Calculated properties

Within rev-vdW-DF2, zinc substituting for aluminum (site 3 of 3) in tetragonal Y<sub>2</sub>RhAl<sub>8</sub> (P4/mmm) (6.25% Zn substitution) is found to have a density of states within about 0.4 eV of the Fermi level of 0.303 states/eV per atom.